First-principles data

Task: estimate the DFT-r2SCAN result for Ni5S (space group C2/m, monoclinic) (remark: doubtful: the cells may be in different spin or electronic states, so their differences needn't come from the stated change).
Answer: DOS near EF (about ±0.2 eV) 1.097 states/eV per atom

Task: estimate the DFT-HSE06 result for TaMnPd6 (space group P4/mmm).
Answer: DOS near EF (about ±0.2 eV) 0.167 states/eV per atom, spin polarisation near the Fermi level 13.27 % and largest single-site spin moment (m_max) 4.553 μ_B

Q: What does r²SCAN+SOC give for Hf3Ga2 (space group P4/mbm)?
A: The DOS near EF (about ±0.2 eV) is 0.993 states/eV per atom.

Q: What does mBEEF give for GaSnBi (space group I4mm, tetragonal) (+1% biaxial strain in (100), no Poisson relaxation)?
A: The DOS near EF (about ±0.2 eV) is 0.497 states/eV per atom and the average electron speed at the Fermi level is 11.02 10⁵ m/s.

Task: estimate the r²SCAN-L result for CuAg (space group Pmma).
Answer: DOS near EF (about ±0.2 eV) 0.331 states/eV per atom

Q: What does MS-PBEl give for Fe2PtAlC (space group P4/mmm, tetragonal) (remark: doubtful: the cell isn't fully relaxed)?
A: The DOS near EF (about ±0.2 eV) is 0.638 states/eV per atom, the spin polarisation near the Fermi level is -23.99 % and the largest single-site spin moment (m_max) is 1.802 μ_B.

Q: What does DFT-PBEsol give for TbRu4Au (space group F-43m, cubic) (same cell size and shape as TbMn4Au)?
A: The DOS near EF (about ±0.2 eV) is 1.929 states/eV per atom, the spin polarisation near the Fermi level is -26.26 % and the largest single-site spin moment (m_max) is 5.951 μ_B.

Q: What does WC give for CoNi5 (space group C2/m) (+2% biaxial strain in the (001) plane)?
A: The DOS near EF (about ±0.2 eV) is 1.329 states/eV per atom, the spin polarisation near the Fermi level is -75.23 % and the largest single-site spin moment (m_max) is 1.768 μ_B.

Q: What does DFT-HSE06 give for InGaAsSb (space group P4/mmm, tetragonal)?
A: The DOS near EF (about ±0.2 eV) is 0.449 states/eV per atom and the average electron speed at the Fermi level is 9.620 10⁵ m/s.

Q: What does DFT (LDA) give for LuCo2Ni (space group P4/mmm, tetragonal)?
A: The DOS near EF (about ±0.2 eV) is 1.251 states/eV per atom, the average electron speed at the Fermi level is 2.181 10⁵ m/s, the spin polarisation near the Fermi level is -77.08 % and the largest single-site spin moment (m_max) is 1.194 μ_B.

Task: estimate the HSE12s result for Rh7Au2 (space group P-31m, trigonal).
Answer: DOS near EF (about ±0.2 eV) 0.896 states/eV per atom

Q: What does DFT-r2SCAN give for MgVRh4Ga2 (space group P4/mmm)?
A: The DOS near EF (about ±0.2 eV) is 0.430 states/eV per atom, the spin polarisation near the Fermi level is 56.27 % and the largest single-site spin moment (m_max) is 1.080 μ_B.

Q: What does TM give for W2TiO6 (space group P-6m2, hexagonal)?
A: The DOS near EF (about ±0.2 eV) is 0.214 states/eV per atom.

Q: What does DFT-r2SCAN give for bcc tin (space group Im-3m, cubic) (under 4.5 GPa)?
A: The DOS near EF (about ±0.2 eV) is 0.517 states/eV per atom and the average electron speed at the Fermi level is 16.37 10⁵ m/s.

Task: estimate the DFT-HSE06 result for W3Au (space group Pm-3n) (-1.6% uniaxial strain along [111]) (remark: doubtful).
Answer: DOS near EF (about ±0.2 eV) 0.576 states/eV per atom and E_strained − E_unstrained -1.854 meV/atom

Task: estimate the DFT-r2SCAN result for CeNiCd (space group P-62m, hexagonal).
Answer: DOS near EF (about ±0.2 eV) 1.355 states/eV per atom

Q: What does TM give for SrGaBi2 (space group P4/mmm)?
A: The DOS near EF (about ±0.2 eV) is 0.357 states/eV per atom and the average electron speed at the Fermi level is 8.543 10⁵ m/s.

Task: estimate the rVV10 result for Ni2Se (space group Cmcm, orthorhombic).
Answer: DOS near EF (about ±0.2 eV) 1.212 states/eV per atom

Task: estimate the DFT-HSE06 result for La2Sc2HfZrPt4 (space group C222, orthorhombic) (sheared by +4.5% between the [100] and [001] axes).
Answer: DOS near EF (about ±0.2 eV) 0.690 states/eV per atom, E_strained − E_unstrained 7.884 meV/atom and shearing stress (τ) 2.384 GPa

Task: estimate the WC result for Pt3Te2 (space group R32, rhombohedral) (biaxially strained by +1.5% in the (11-20) plane).
Answer: DOS near EF (about ±0.2 eV) 0.333 states/eV per atom, E_strained − E_unstrained 4.867 meV/atom and average in-plane stress (tensile positive) 2.379 GPa

Q: What does DFT-PBEsol give for MnFe4PdPt2 (space group Pmmm, orthorhombic)?
A: The DOS near EF (about ±0.2 eV) is 0.881 states/eV per atom, the spin polarisation near the Fermi level is -48.65 % and the largest single-site spin moment (m_max) is 3.364 μ_B.

Task: estimate the DFT-PBEsol result for Ti7Bi (space group I4/mmm, tetragonal) (biaxially strained by +1.5% in the (110) plane) (remark: doubtful: the average over energy may be far from the value at the Fermi level itself, and can even change the other way).
Answer: DOS near EF (about ±0.2 eV) 1.350 states/eV per atom

Q: What does DFT-HSE06 give for Li5Ge (space group R32, rhombohedral)?
A: The DOS near EF (about ±0.2 eV) is 0.276 states/eV per atom.

Task: estimate the MS-B86bl result for HfTaZr2Ge2 (space group P4mm, tetragonal).
Answer: DOS near EF (about ±0.2 eV) 0.658 states/eV per atom

Q: What does LDA (VWN) give for Ce2CuO4 (space group I4/mmm, tetragonal)?
A: The DOS near EF (about ±0.2 eV) is 1.562 states/eV per atom, the spin polarisation near the Fermi level is 73.52 % and the largest single-site spin moment (m_max) is 0.552 μ_B.

Task: estimate the mBEEF result for Ca2Pd6B (space group Fm-3m).
Answer: DOS near EF (about ±0.2 eV) 0.199 states/eV per atom

Q: What does DFT-PBEsol give for TiCo2PtSi5 (space group P3m1, trigonal) (same cell size and shape as TiCo2NiSi5)?
A: The DOS near EF (about ±0.2 eV) is 0.399 states/eV per atom.

Q: What does r²SCAN+rVV10 give for HfNi3 (space group Pmmn, orthorhombic) (same cell size and shape as NbNi3)?
A: The DOS near EF (about ±0.2 eV) is 0.443 states/eV per atom.

Q: What does DFT (LDA) give for CrB-type scandium monosilicide (biaxially strained by +1% in the (100) plane)?
A: The DOS near EF (about ±0.2 eV) is 0.569 states/eV per atom and the average electron speed at the Fermi level is 3.993 10⁵ m/s.

Q: What does DFT-HSE06 give for Zn5S2Se2Te (space group C2/m, monoclinic)?
A: The DOS near EF (about ±0.2 eV) is 0.081 states/eV per atom.

Q: What does HISS give for TiAu3 (space group Pm-3m, cubic)?
A: The DOS near EF (about ±0.2 eV) is 0.418 states/eV per atom, the spin polarisation near the Fermi level is 28.42 % and the largest single-site spin moment (m_max) is 1.776 μ_B.

Q: What does DFT-PBEsol give for TaNi3 (space group Pmmn) (-0.5% biaxial strain in the (001) plane)?
A: The DOS near EF (about ±0.2 eV) is 0.608 states/eV per atom, the E_strained − E_unstrained is 0.788 meV/atom and the average in-plane stress (tensile positive) is -2.030 GPa.